{"formula": "BaClF4H6N3Zn3", "sg": "P1, #1", "xc": "HSE06", "energy of formation [eV per atom]": -1.38}